## the reaction CFO* → CO* + F* on W(110)
rev-vdW-DF2 results
C–F distance in the transition state, breaking bond: 1.62 Å
imaginary frequency of the transition state (magnitude, rigid slab): 263 cm^-1
net adsorbate charge at the transition state from Bader analysis: -1.34 e
change in forward activation energy on including zero-point energy: -0.04 eV

## CCCHCCF2* → CCCHCCF* + F* on the Al-terminated θ-CuAl2(001) surface
rev-vdW-DF2 results
C–F distance in the transition state, breaking bond: 1.62 Å
imaginary frequency of the transition state (magnitude, rigid slab): 169 cm^-1
net adsorbate charge at the transition state from Bader analysis: -4.30 e
change in forward activation energy on including zero-point energy: -0.03 eV

## CH3F* → CH3* + F* on the Si-terminated tetragonal MoSi2(112) surface
rev-vdW-DF2 results
remark: a structure isn't fully relaxed
C–F distance in the transition state, breaking bond: 1.82 Å
imaginary frequency of the transition state (magnitude, rigid slab): 411 cm^-1
net adsorbate charge at the transition state from Bader analysis: -0.40 e
change in forward activation energy on including zero-point energy: -0.08 eV

## loss of one F atom from adsorbed CF2O to the Ir(211) surface, leaving CFO* and F*
rev-vdW-DF2 results
C–F distance in the transition state, breaking bond: 1.70 Å
imaginary frequency of the transition state (magnitude, rigid slab): 208 cm^-1
net adsorbate charge at the transition state from Bader analysis: -0.68 e
change in forward activation energy on including zero-point energy: -0.02 eV

## the reaction CH3F* → CH3* + F* on Si-terminated TaSi2(10-12)
rev-vdW-DF2 results
C–F distance in the transition state, breaking bond: 1.89 Å
imaginary frequency of the transition state (magnitude, rigid slab): 526 cm^-1
net adsorbate charge at the transition state from Bader analysis: -0.41 e
change in forward activation energy on including zero-point energy: -0.09 eV

## the reaction CH3F* → CH3* + F* on Ni-terminated δ-Ni2Si(100) (axes b < a < c)
rev-vdW-DF2 results
C–F distance in the transition state, breaking bond: 1.93 Å
imaginary frequency of the transition state (magnitude, rigid slab): 522 cm^-1
net adsorbate charge at the transition state from Bader analysis: -0.32 e
change in forward activation energy on including zero-point energy: -0.11 eV

## the reaction CH3F* → CH3* + F* on Cu(111)
rev-vdW-DF2 results
C–F distance in the transition state, breaking bond: 2.18 Å
imaginary frequency of the transition state (magnitude, rigid slab): 261 cm^-1
net adsorbate charge at the transition state from Bader analysis: -0.47 e
change in forward activation energy on including zero-point energy: -0.15 eV

## loss of one F atom from adsorbed CF3C(O)CC(CF3)O to the Rh(211) surface, leaving CF2C(O)CC(CF3)O* and F*
rev-vdW-DF2 results
C–F distance in the transition state, breaking bond: 1.91 Å
imaginary frequency of the transition state (magnitude, rigid slab): 332 cm^-1
net adsorbate charge at the transition state from Bader analysis: -1.40 e
change in forward activation energy on including zero-point energy: -0.05 eV